DFT results

compound	symmetry	method	V/N [Å³/atom]
hexagonal LaIr	P6_3/mmc, no. 194	DFT (r2SCAN)	25.1